First-principles data

CuAu₂TaTe₄ (copper gold tantalum telluride) (P-42m, no. 111) (temperature: 300) was studied in Boltzmann equation in PET-MAD, on a structure that the potential relaxed and DFT didn't, where its mean lattice thermal conductivity at 300 K by the Boltzmann equation in a learned potential equals 2.04 W/(m K), its lattice thermal conductivity in its best direction at 300 K by the Boltzmann equation in a learned potential equals 2.06 W/(m K), its lattice thermal conductivity in its worst direction at 300 K by the Boltzmann equation in a learned potential equals 2.01 W/(m K), its ratio of the best direction's lattice thermal conductivity to the worst's at 300 K by the Boltzmann equation in a learned potential equals 1.02, its mean lattice thermal conductivity with one isotope of each element at 300 K by the Boltzmann equation in a learned potential equals 2.05 W/(m K) and its mean width of the phonons, as a share of their frequency, at 300 K by the Boltzmann equation in a learned potential equals 3.76 %.

Within Boltzmann equation in PET-MAD, on a structure that the potential relaxed and DFT didn't, TlAgS₂ (thallium silver sulfide) (I-42d, no. 122) (temperature: 300) is found to have a mean lattice thermal conductivity at 300 K by the Boltzmann equation in a learned potential of 1.35 W/(m K), a lattice thermal conductivity in its best direction at 300 K by the Boltzmann equation in a learned potential of 1.43 W/(m K), a lattice thermal conductivity in its worst direction at 300 K by the Boltzmann equation in a learned potential of 1.31 W/(m K), a ratio of the best direction's lattice thermal conductivity to the worst's at 300 K by the Boltzmann equation in a learned potential of 1.09, a mean lattice thermal conductivity with one isotope of each element at 300 K by the Boltzmann equation in a learned potential of 1.35 W/(m K) and a mean width of the phonons, as a share of their frequency, at 300 K by the Boltzmann equation in a learned potential of 3.60 %.

2H-NbLiSe₂ (P6₃/mmc, no. 194) (temperature: 300) was studied in Boltzmann equation in PET-MAD, on a structure that the potential relaxed and DFT didn't, where its mean lattice thermal conductivity at 300 K by the Boltzmann equation in a learned potential equals 10.67 W/(m K), its lattice thermal conductivity in its best direction at 300 K by the Boltzmann equation in a learned potential equals 14.31 W/(m K), its lattice thermal conductivity in its worst direction at 300 K by the Boltzmann equation in a learned potential equals 3.39 W/(m K), its ratio of the best direction's lattice thermal conductivity to the worst's at 300 K by the Boltzmann equation in a learned potential equals 4.22, its mean lattice thermal conductivity with one isotope of each element at 300 K by the Boltzmann equation in a learned potential equals 11.32 W/(m K) and its mean width of the phonons, as a share of their frequency, at 300 K by the Boltzmann equation in a learned potential equals 1.97 %.

ZnIn3SnP5 (C222) (temperature: 300) was studied in Boltzmann equation in PET-MAD, on a structure that the potential relaxed and DFT didn't, where its mean lattice thermal conductivity at 300 K by the Boltzmann equation in a learned potential equals 28.59 W/(m K), its lattice thermal conductivity in its best direction at 300 K by the Boltzmann equation in a learned potential equals 31.07 W/(m K), its lattice thermal conductivity in its worst direction at 300 K by the Boltzmann equation in a learned potential equals 25.56 W/(m K), its ratio of the best direction's lattice thermal conductivity to the worst's at 300 K by the Boltzmann equation in a learned potential equals 1.22, its mean lattice thermal conductivity with one isotope of each element at 300 K by the Boltzmann equation in a learned potential equals 30.34 W/(m K) and its mean width of the phonons, as a share of their frequency, at 300 K by the Boltzmann equation in a learned potential equals 0.35 %.

Within Boltzmann equation in PET-MAD, on a structure that the potential relaxed and DFT didn't, Y₂WN₄ (yttrium tungsten nitride) (Pnma, no. 62) (temperature: 300) is found to have a mean lattice thermal conductivity at 300 K by the Boltzmann equation in a learned potential of 9.52 W/(m K), a lattice thermal conductivity in its best direction at 300 K by the Boltzmann equation in a learned potential of 11.02 W/(m K), a lattice thermal conductivity in its worst direction at 300 K by the Boltzmann equation in a learned potential of 6.66 W/(m K), a ratio of the best direction's lattice thermal conductivity to the worst's at 300 K by the Boltzmann equation in a learned potential of 1.66, a mean lattice thermal conductivity with one isotope of each element at 300 K by the Boltzmann equation in a learned potential of 9.55 W/(m K) and a mean width of the phonons, as a share of their frequency, at 300 K by the Boltzmann equation in a learned potential of 1.46 %.

SnAs3 (P2/m) (temperature: 300) was studied in Boltzmann equation in PET-MAD, on a structure that the potential relaxed and DFT didn't, where its mean lattice thermal conductivity at 300 K by the Boltzmann equation in a learned potential equals 11.26 W/(m K), its lattice thermal conductivity in its best direction at 300 K by the Boltzmann equation in a learned potential equals 24.52 W/(m K), its lattice thermal conductivity in its worst direction at 300 K by the Boltzmann equation in a learned potential equals 2.15 W/(m K), its ratio of the best direction's lattice thermal conductivity to the worst's at 300 K by the Boltzmann equation in a learned potential equals 11.38, its mean lattice thermal conductivity with one isotope of each element at 300 K by the Boltzmann equation in a learned potential equals 11.51 W/(m K) and its mean width of the phonons, as a share of their frequency, at 300 K by the Boltzmann equation in a learned potential equals 0.56 %.

Within Boltzmann equation in PET-MAD, on a structure that the potential relaxed and DFT didn't, AlGeP (P3m1, no. 156) (temperature: 300) is found to have a mean lattice thermal conductivity at 300 K by the Boltzmann equation in a learned potential of 34.77 W/(m K), a lattice thermal conductivity in its best direction at 300 K by the Boltzmann equation in a learned potential of 43.00 W/(m K), a lattice thermal conductivity in its worst direction at 300 K by the Boltzmann equation in a learned potential of 18.32 W/(m K), a ratio of the best direction's lattice thermal conductivity to the worst's at 300 K by the Boltzmann equation in a learned potential of 2.35, a mean lattice thermal conductivity with one isotope of each element at 300 K by the Boltzmann equation in a learned potential of 36.79 W/(m K) and a mean width of the phonons, as a share of their frequency, at 300 K by the Boltzmann equation in a learned potential of 0.37 %.

Within Boltzmann equation in PET-OMat, on a structure that the potential relaxed and DFT didn't, terbium manganite (Pnma, no. 62) (temperature: 300) is found to have a mean lattice thermal conductivity at 300 K by the Boltzmann equation in a learned potential of 4.66 W/(m K), a lattice thermal conductivity in its best direction at 300 K by the Boltzmann equation in a learned potential of 5.04 W/(m K), a lattice thermal conductivity in its worst direction at 300 K by the Boltzmann equation in a learned potential of 4.12 W/(m K), a ratio of the best direction's lattice thermal conductivity to the worst's at 300 K by the Boltzmann equation in a learned potential of 1.22, a mean lattice thermal conductivity with one isotope of each element at 300 K by the Boltzmann equation in a learned potential of 4.67 W/(m K) and a mean width of the phonons, as a share of their frequency, at 300 K by the Boltzmann equation in a learned potential of 2.27 %.

MgPdO₂ (magnesium palladium oxide) (P4₂/mmc, no. 131) (temperature: 300, grain: 20) was studied in Boltzmann equation in PET-MAD, on a structure that the potential relaxed and DFT didn't, where its mean lattice thermal conductivity at 300 K by the Boltzmann equation in a learned potential equals 49.67 W/(m K), its lattice thermal conductivity in its best direction at 300 K by the Boltzmann equation in a learned potential equals 60.69 W/(m K), its lattice thermal conductivity in its worst direction at 300 K by the Boltzmann equation in a learned potential equals 27.62 W/(m K), its ratio of the best direction's lattice thermal conductivity to the worst's at 300 K by the Boltzmann equation in a learned potential equals 2.20, its mean lattice thermal conductivity with one isotope of each element at 300 K by the Boltzmann equation in a learned potential equals 54.13 W/(m K) and its mean width of the phonons, as a share of their frequency, at 300 K by the Boltzmann equation in a learned potential equals 0.58 %.

Within Boltzmann equation in PET-MAD, on a structure that the potential relaxed and DFT didn't, K₃In₁₃As₁₀ (potassium indium arsenide) (R3m, no. 160) (temperature: 300) is found to have a mean lattice thermal conductivity at 300 K by the Boltzmann equation in a learned potential of 0.76 W/(m K), a lattice thermal conductivity in its best direction at 300 K by the Boltzmann equation in a learned potential of 0.78 W/(m K), a lattice thermal conductivity in its worst direction at 300 K by the Boltzmann equation in a learned potential of 0.76 W/(m K), a ratio of the best direction's lattice thermal conductivity to the worst's at 300 K by the Boltzmann equation in a learned potential of 1.03, a mean lattice thermal conductivity with one isotope of each element at 300 K by the Boltzmann equation in a learned potential of 0.77 W/(m K) and a mean width of the phonons, as a share of their frequency, at 300 K by the Boltzmann equation in a learned potential of 2.85 %.

AlCoB₂O₆ (R-3, no. 148) (temperature: 300) was studied in Boltzmann equation in PET-MAD, on a structure that the potential relaxed and DFT didn't, where its mean lattice thermal conductivity at 300 K by the Boltzmann equation in a learned potential equals 46.74 W/(m K), its lattice thermal conductivity in its best direction at 300 K by the Boltzmann equation in a learned potential equals 50.08 W/(m K), its lattice thermal conductivity in its worst direction at 300 K by the Boltzmann equation in a learned potential equals 40.04 W/(m K), its ratio of the best direction's lattice thermal conductivity to the worst's at 300 K by the Boltzmann equation in a learned potential equals 1.25, its mean lattice thermal conductivity with one isotope of each element at 300 K by the Boltzmann equation in a learned potential equals 47.19 W/(m K) and its mean width of the phonons, as a share of their frequency, at 300 K by the Boltzmann equation in a learned potential equals 0.51 %.

LuBiAl2Mo2O12 (P21) (temperature: 300) was studied in Boltzmann equation in PET-MAD, on a structure that the potential relaxed and DFT didn't, where its mean lattice thermal conductivity at 300 K by the Boltzmann equation in a learned potential equals 2.92 W/(m K), its mean lattice thermal conductivity with one isotope of each element at 300 K by the Boltzmann equation in a learned potential equals 2.93 W/(m K), its mean width of the phonons, as a share of their frequency, at 300 K by the Boltzmann equation in a learned potential equals 2.39 %, its share of the lattice thermal conductivity that is tunnelling between modes at 300 K by the Boltzmann equation in a learned potential equals 24.88 %, its share of the heat-carrying phonons' scattering that is by four-phonon collisions at 300 K by the Boltzmann equation in a learned potential equals 4.7 % and its free path beyond which half of the heat is carried at 300 K by the Boltzmann equation in a learned potential equals 21.1 nm.

Within Boltzmann equation in PET-MAD, on a structure that the potential relaxed and DFT didn't, zinc oxide (Ima2, no. 46) (temperature: 300) is found to have a mean lattice thermal conductivity at 300 K by the Boltzmann equation in a learned potential of 10.05 W/(m K), a lattice thermal conductivity in its best direction at 300 K by the Boltzmann equation in a learned potential of 13.88 W/(m K), a lattice thermal conductivity in its worst direction at 300 K by the Boltzmann equation in a learned potential of 7.31 W/(m K), a ratio of the best direction's lattice thermal conductivity to the worst's at 300 K by the Boltzmann equation in a learned potential of 1.90, a mean lattice thermal conductivity with one isotope of each element at 300 K by the Boltzmann equation in a learned potential of 10.34 W/(m K) and a mean width of the phonons, as a share of their frequency, at 300 K by the Boltzmann equation in a learned potential of 2.16 %. When ZnO (P63mc) is measured, the thermal conductivity is 0.6 W/(cm K), or 60 W/(m K).

Within Boltzmann equation in PET-MAD, on a structure that the potential relaxed and DFT didn't, BaLa2Sc2O7 (P42/mnm) (temperature: 300) is found to have a mean lattice thermal conductivity at 300 K by the Boltzmann equation in a learned potential of 3.10 W/(m K), a lattice thermal conductivity in its best direction at 300 K by the Boltzmann equation in a learned potential of 3.21 W/(m K), a lattice thermal conductivity in its worst direction at 300 K by the Boltzmann equation in a learned potential of 3.05 W/(m K), a ratio of the best direction's lattice thermal conductivity to the worst's at 300 K by the Boltzmann equation in a learned potential of 1.05, a mean lattice thermal conductivity with one isotope of each element at 300 K by the Boltzmann equation in a learned potential of 3.11 W/(m K) and a mean width of the phonons, as a share of their frequency, at 300 K by the Boltzmann equation in a learned potential of 3.27 %.

LiTaTe₂ (lithium tantalum telluride) (P6₃/mmc, no. 194) (temperature: 300) was studied in Boltzmann equation in PET-MAD, on a structure that the potential relaxed and DFT didn't, where its mean lattice thermal conductivity at 300 K by the Boltzmann equation in a learned potential equals 5.01 W/(m K), its lattice thermal conductivity in its best direction at 300 K by the Boltzmann equation in a learned potential equals 6.53 W/(m K), its lattice thermal conductivity in its worst direction at 300 K by the Boltzmann equation in a learned potential equals 1.99 W/(m K), its ratio of the best direction's lattice thermal conductivity to the worst's at 300 K by the Boltzmann equation in a learned potential equals 3.28, its mean lattice thermal conductivity with one isotope of each element at 300 K by the Boltzmann equation in a learned potential equals 5.10 W/(m K) and its mean width of the phonons, as a share of their frequency, at 300 K by the Boltzmann equation in a learned potential equals 3.77 %.

ScTlCs₂B₂O₆ (P2₁/c, no. 14) (temperature: 300) was studied in Boltzmann equation in PET-MAD, on a structure that the potential relaxed and DFT didn't, where its mean lattice thermal conductivity at 300 K by the Boltzmann equation in a learned potential equals 0.56 W/(m K), its lattice thermal conductivity in its best direction at 300 K by the Boltzmann equation in a learned potential equals 0.60 W/(m K), its lattice thermal conductivity in its worst direction at 300 K by the Boltzmann equation in a learned potential equals 0.49 W/(m K), its ratio of the best direction's lattice thermal conductivity to the worst's at 300 K by the Boltzmann equation in a learned potential equals 1.23, its mean lattice thermal conductivity with one isotope of each element at 300 K by the Boltzmann equation in a learned potential equals 0.56 W/(m K) and its mean width of the phonons, as a share of their frequency, at 300 K by the Boltzmann equation in a learned potential equals 6.45 %.